Calculated properties

1. In4GaAs2Bi3 (R3m): PET-OMat-S (machine-learned potential) Hill-averaged shear modulus G_H 16.43 GPa, polycrystalline Young's modulus (Hill) 42.66 GPa, C11 58.81 GPa, C12 24.36 GPa, C13 20.97 GPa, C33 67.54 GPa
2. zinc-blende CdS (F-43m), +1% biaxial strain in the (110) plane: r2SCAN mass density 4.667 g cm⁻³, mean NN distance 2.554 angstrom, smallest first-neighbour distance of cadmium 2.554 angstrom, longest Cd–neighbour distance in the first coordination sphere 2.558 angstrom, strain perpendicular to the (110) plane -1.019 % [experimental value: unstrained CdS (cubic, F-43m): density 4.82 g/cm³]
3. S (Cmme): AK13 calculated min. direct gap 1.859 eV
4. NaBrF2 (P63/mmc): AM05 (remark: doubtful: it includes the strain energy of another functional's geometry) ΔE_f -1.68 eV/atom
5. CN₃Nb₂V₂ (Pm, no. 6): BLYP N(E) within ~0.2 eV of E_F 0.533 states/eV per atom
6. IrV (P4/mmm, no. 123), at the lattice parameters of VNi: rMS-RPBEl N(E) within ~0.2 eV of E_F 0.888 states/eV per atom, mean Fermi velocity ⟨v_F⟩ 5.812 10⁵ m/s
7. F₂RaSr (R-3m, no. 166): PBEsol lowest optical phonon frequency at Γ (imaginary shown as negative) 66.72 cm⁻¹
8. ordered Ti₀.₂Zr₀.₈ (R-3m, no. 166): MACE-MPA-0 (machine-learned potential) ΔE_f 0.11 eV/atom